compound & case & theory & remark & result \\
\hline
PtO2 on In2Se3-tet & - & r2SCAN+rVV10 with HSE06 band edges & this method failed a lab check: barrier for holes & valence band offset of In2Se3-tet with respect to PtO2 2.563 eV \\
film of K3OI(110) (Pm-3m) on Ba2ZnSb2(010) (Ibam) & - & r2SCAN+rVV10 & - & work of interfacial separation 0.47 J/m^2; minimum interfacial distance 2.37 Å; interface dipole Δ -2.03 eV \\
Ag(111) on AlF3(10−10) (rhombohedral trifluoride structure) & - & r2SCAN+rVV10 & - & interface distance d_int 2.56 Å \\
bilayer Al2Si2O5(OH)4 (group 1) & - & r2SCAN+rVV10 & this method failed a lab check: normal stiffness & normal interface stiffness (K_nn) 96.5 GPa/nm \\
AgGaS2(101) (I-42d) covered by MgGeP2(101) (I-42d), lattice match 3 & - & r2SCAN+rVV10 with HSE06 band edges & this method missed its lab check & valence band offset of MgGeP2 with respect to AgGaS2 -0.07 eV; conduction band offset of MgGeP2 with respect to AgGaS2 -0.25 eV \\
Mg gate electrode on SiO2 & - & r2SCAN meta-GGA & a learned potential made the glass & eWF 3.359 eV; work function of the separated electrode 3.579 eV \\
Ta0.6Y0.4O2.1 deposited on GaN & - & r2SCAN with hybrid band edges & a learned potential made the glass; this method failed a lab check: barrier for electrons & conduction-band offset ΔE_c (Ta0.6Y0.4O2.1 relative to GaN) 1.414 eV \\
GaP/Si(001) heterojunction with C replacing an interfacial Si atom & 1.69×10¹⁴ per cm² & HSE06 hybrid DFT & - & interfacial segregation energy (Si bulk reference) -0.38 eV; band line-up shift (GaP minus Si) 0.03 eV \\